- MgLa2Y [C2/m], (100) surface, 5.2 Å film: HISS workfunction 2.89 eV
- Cs2Hg3I8 [Cm]: r²SCAN lattice parameter along the a axis 7.518 Å, b 22.34 Å, c 7.913 Å
- Sr2Pb4TeSe5 [C2, No. 5]: r²SCAN heat of formation -1.19 eV atom⁻¹
- Ra2BiSb3O12 [C2]: GGA-PBEsol E_mix (ref. RaBi2O6 and RaSb2O6, both P-31m) 2.258 meV atom⁻¹
- CdAlAsSe [R3m, No. 160], point defect Hg_{Al}, 1 in every 7 substituted: DFT-LDA (remark: doubtful: it includes the strain energy of another functional's geometry) substitution energy E_sub 2.08 eV
- Mn2FeGa [Fm-3m, No. 225]: GGA-PBEsol heat of formation -0.01 eV atom⁻¹
- In2GaAsSb2 [P-4m2], neutral In-on-As antisite, 24-atom cell, from the pure elements: BEEF-vdW (remark: doubtful: it includes the strain energy of another functional's geometry) formation energy E_f 1.87 eV
- Al4Se5S [Cm, No. 8]: PET-OMat-S+D3(BJ) (machine-learned potential) bulk modulus K 37 GPa
- TiSn4Se10 [C2/m, No. 12], two-dimensional (2D) nanosheet, thickness 1 layer: r2SCAN+D3(BJ) energy of cleavage 0.31 J/m²
- PtPdIn [C2/m], neutral Pt vacancy (next to 4 In, 6 Pd and 2 Pt), 36-atom cell, from the pure elements: mBEEF (remark: doubtful: it includes the strain energy of another functional's geometry) formation energy E_f 0.73 eV
- MgTaZnSn [P-1, No. 2]: GGA-PBEsol bulk modulus K 105 GPa
- Zr2Al3 [Fdd2, No. 43], (100) slab, thickness t = 9.6 Å: DFT-LDA (remark: doubtful: it includes the strain energy of another functional's geometry) specific surface energy 1.99 J/m²
- Ti6Nb3FeCo2 [Cmmm, No. 65]: r²SCAN (remark: doubtful) bulk modulus K 147 GPa
- RhAu8 [I4/mmm, No. 139], (001) slab, thickness t = 4.1 Å: r²SCAN (remark: doubtful) workfunction 5.43 eV
- La3Cu4P4O2 [I4/mmm, No. 139], (101) slab, thickness t = 7.9 Å: r²SCAN mean nearest-neighbor separation 2.324 Å, extent of the slab's atomic coordinates along the surface normal 7.510 Å, separation of the closest pair of atoms 2.198 Å
- Sc4Co2Cu [R-3m, No. 166], (0001) slab, thickness t = 21.1 Å: r²SCAN calculated VBM–CBM gap 0.00 eV
- B5P2AsSb2 [C2, No. 5], (100) slab, thickness t = 7.7 Å: SG4 ionization potential 4.68 eV
- Ti5Ta3C4 [Cm, No. 8], point defect N_{C} (next to 2 Ta and 4 Ti), 1 in every 8 substituted: r²SCAN lattice parameter along the a axis 10.54 Å, b 6.106 Å, c 6.061 Å, average distance from the dopant site to its 6 nearest neighbors 2.118 Å, ΔV_atom/V_atom -0.765 %
- MgZrPd [P31m], neutral Mg vacancy, 27-atom cell, from the pure elements: mBEEF (remark: doubtful: it includes the strain energy of another functional's geometry) formation energy E_f 0.58 eV
- Cu2Al3 [P-3m1, No. 164], point defect Sn_{Al} (6-fold site), 1 in every 18 substituted: HSE N(E) within ~0.4 eV of EF 0.224 states/eV per atom
- MgPb4Se5 [C2/m, No. 12], (100) slab, thickness t = 12.2 Å: HSEsol electron affinity (EA) 3.28 eV
- geikielite (MgTiO3), point defect Ru_{Mg}, 1 in every 8 substituted: SevenNet-0+D3(BJ) (machine-learned potential) substitution energy E_sub 5.91 eV
- RhZn2Ga [P63/mmc, No. 194], (0001) slab, thickness t = 11.9 Å: HSE (remark: doubtful: it includes the strain energy of another functional's geometry) specific surface energy 1.15 J/m²
- HfCoSn [P-62c, No. 190], neutral point defect Hf_{Co} (10-fold site), 36-atom cell, chemical potentials of the pure elements: GGA-PBEsol formation energy E_f 3.33 eV